{"formula": "Cs2Rb2Au2AsP", "sg": "Pm", "xc": "DFT-PBEsol", "remark": "doubtful", "orientationally averaged electronic relative permittivity εr,∞": 7.219, "n_avg (long-wavelength limit, mean over directions)": 2.687}
{"formula": "RuIrGe2", "sg": "Pmc2_1", "xc": "SevenNet-l3i5 (machine-learned potential)", "remark": "without LO-TO splitting", "highest phonon wavenumber at q = 0 (without LO–TO splitting) [cm⁻¹]": 264}
{"formula": "ordered Mg0.2Cd0.8Se", "sg": "I-4", "xc": "DFT-PBEsol", "compression modulus [GPa]": 51}
{"formula": "CoNiCuIn", "sg": "Pmmm", "xc": "DFT (r2SCAN)", "magnetization M [μ_B/atom]": 0.39}
{"formula": "HfPtGa", "sg": "P-6m2", "xc": "DFT (r2SCAN)", "mean density of states in a window of roughly ±0.4 eV centred on EF [states/eV per atom]": 0.603, "maximum zone-centre phonon frequency ω_max of the modelled cell [cm⁻¹]": 238.8}
{"formula": "Ta5VCN2", "sg": "P3m1", "xc": "DFT (r2SCAN)", "formation enthalpy [eV atom⁻¹]": -0.85}
{"formula": "scheelite SrWO4", "case": "-0.75% uniaxial strain along [110]", "xc": "DFT-PBEsol", "lowest ω_opt(Γ) (< 0 if imaginary) [cm⁻¹]": 67.86, "orientationally averaged electronic relative permittivity εr,∞": 3.632, "n_avg (long-wavelength limit, mean over directions)": 1.906, "measured": "unstrained SrWO4 (scheelite, I41/a): refractive index 1.8678 (single crystal, at 808 nm, along c, minimum deviation prism)"}
{"formula": "SrCuPF", "sg": "P4/nmm", "xc": "PET-MAD-S 1.6 (machine-learned potential)", "compression modulus [GPa]": 75}
{"formula": "CdPb3S3Se", "sg": "R3m", "xc": "r²SCAN+rVV10", "electron effective mass [m_0]": 0.67}
{"formula": "CuAuSn", "sg": "R-3m", "xc": "HSE03", "mean density of states in a window of roughly ±0.2 eV centred on EF [states/eV per atom]": 0.293}
{"formula": "Ba2Bi2O5", "sg": "Ima2", "xc": "DFT (r2SCAN)", "formation enthalpy [eV atom⁻¹]": -1.99}
{"formula": "AlVO4", "sg": "F-43m", "case": "+2% biaxial strain in the (001) plane", "xc": "hybrid DFT (HSE06)", "lowest ω_opt(Γ) (< 0 if imaginary) [cm⁻¹]": 55.91}